Simulation summary

## α-cristobalite SiO2(101) with 4.9 single silanols per nm², band of the O-H stretch of weakly hydrogen-bonded OH bonded to Si (the higher in wavenumber of 2 such; 2 modes per cell) at the reacting site after the step O-SiMe3* + AlCl3 → O-AlCl2* + SiMe3Cl (earlier: SiMe3(NMe2) binds at O-H and loses NMe2 as HNMe2), 1.6 nm² cell
DFT (PBEsol) results
remark: not checked against measurements; the product may have lower forms
infrared intensity (per cell, field normal to the surface): 9.1 km/mol